| Formula | System | Functional | Remark | Initial-state O 1s binding-energy shift (relative to its element's mean in the defect-free film) [eV] | Initial-state O 1s binding-energy shift (relative to the same atom without the defect) [eV] |
|---|---|---|---|---|---|
| In-Ga-Zn oxide (amorphous, 2:3:1 metal atomic ratio) | O atom (of a hydroxyl; neighbours In at 2.19 Å (which has 6 O), In at 2.20 Å (6 O), In at 2.32 Å (5 O); H at 1.005 Å; 1.01 Å from the defect) at interstitial H (charge +1; as a hydroxyl; nearest metals Ga at 2.6 Å, Zn at 2.6 Å, In at 2.7 Å, In at 2.7 Å and In at 2.7 Å) | DFT-r2SCAN | not checked against measurements; a learned potential made the glass; the structure isn't a minimum in HSE06; includes a lasting rearrangement of the glass; without the cell's charged background, about 0.2 eV higher per unit of positive charge; with the core hole its sign may differ | 0.43 | 0.27 |